Computed values

formula	space group	theory	remark	result
NiRh5Se8	#216	r2SCAN meta-GGA	-	absorption of a small sphere in water (400 to 700 nm) 16 μm²/μm³; absorption of a small sphere in water (700 to 1350 nm) 6.8 μm²/μm³
copper(I) tetracyanoborate	#215	r2SCAN meta-GGA	-	mean electron mass 4.10 electron masses
V4O7F5	#1	r2SCAN+U	-	mean Bader basin volume (V) 6.5 Å³; mean Bader basin volume (O) 14.4 Å³; mean Bader basin volume (F) 13.6 Å³
Sr2CuO2Cl	#166	r2SCAN meta-GGA	-	distance to the next valence band 0.05 eV
Sc2HfZn3	#164	r2SCAN meta-GGA	-	states at Fermi level with spin-orbit coupling 0.70 per eV per atom; cohesive energy with spin-orbit coupling 3.40 eV/atom
Ti2CrAu	#123	r2SCAN+SOC	-	magnetic anisotropy constant 2.00 MJ/m³; magnetic anisotropy energy 0.77 meV per magnetic atom
Na-ordered P2-NaCo2O4	-	r2SCAN+U	-	volume 11 Å³ per atom
ScCr2HfS6	#146	r2SCAN meta-GGA	-	mean Bader basin volume (Sc) 10.1 Å³; mean Bader basin volume (Cr) 10.5 Å³; mean Bader basin volume (Hf) 12.2 Å³; mean Bader basin volume (S) 25.3 Å³
HfZr2Ir3	#71	r2SCAN meta-GGA	metallic, and in good metals electrons carry most of the heat	bulk over shear modulus 2.59; longitudinal sound speed 4.65 km/s; transverse sound speed 2.35 km/s; mean sound speed 2.63 km/s; Debye temperature 298 K; minimum lattice thermal conductivity 0.75 W/(m K)
Tl2Nb3Br9	#12	r2SCAN+rVV10	-	band centre from the valence band top (filled shells, Br 4p) -3.65 eV
Ba4P2O	#139	r2SCAN+rVV10	-	field gradient Vzz (P) -3.22 ×10²¹ V/m²; field gradient's asymmetry (P) 0.00; field gradient Vzz (O) 5.30 ×10²¹ V/m²; field gradient's asymmetry (O) 0.00; quadrupole coupling size (O) 3.28 MHz; highest NQR line (O) 0.984 MHz
Ni5Ir4Si4	#87	r2SCAN meta-GGA	-	interband ε2 (3 eV) 13; interband ε2 (5 eV) 8.3
ScTaVO6	P42nm	r2SCAN+U	-	density 6.17 g/cm³
SrYMgIn	#216	HSE06 hybrid DFT	-	computed band gap 0.0 eV
C10H8N12O2Zn2	#15	r2SCAN+rVV10 shifted to the HSE06 gap	-	refractive index at long wavelengths 1.83; electronic permittivity 3.36; refractive index at 589 nm 1.89; birefringence at long wavelengths 0.404; birefringence at 589 nm 0.465; Abbe number 19
La3Fe13B2	#191	r2SCAN meta-GGA	-	energy of formation 0.0 eV per atom
ThFeAsN	#129	r2SCAN meta-GGA	-	quadrupole coupling size (N) 0.422 MHz; highest NQR line (N) 0.353 MHz
Cs3Sr2CaCl9	#164	r2SCAN+rVV10	-	mean Bader charge (Cs) 0.89 e; mean Bader charge (Sr) 1.61 e; mean Bader charge (Ca) 1.59 e; mean Bader charge (Cl) -0.83 e
lanthanum calcium oxoborate	#8	r2SCAN meta-GGA	-	hole mass (along b) 1.9 m_e; hole mass (at 29° from the normal to the bc plane) 1.9 m_e; hole mass (at 29° from c) 5.8 m_e
BaIrAl3	#74	r2SCAN meta-GGA	-	absorption of a small sphere in water (400 to 700 nm) 12 μm²/μm³; absorption of a small sphere in water (700 to 1350 nm) 4.1 μm²/μm³
Ca2Ni4AlSn3	#115	r2SCAN meta-GGA	-	resistivity times mean free path along worst axis 19.6 ×10⁻¹⁶ Ω m²
Sr2Rh3CuSb4	#115	r2SCAN meta-GGA	-	states at the Fermi level 0.49 per eV per atom
Sc4Hf2C3S3	C2/c	r2SCAN meta-GGA	-	mean Bader basin volume (Sc) 9.8 Å³; mean Bader basin volume (Hf) 12.3 Å³; mean Bader basin volume (C) 16.8 Å³; mean Bader basin volume (S) 22.5 Å³
V2Pd9Bi	P4/mmm	r2SCAN meta-GGA	-	nearest neighbours (Pd–Pd) 2.73 Å; nearest neighbours (V–Pd) 2.74 Å; nearest neighbours (Pd–Bi) 2.80 Å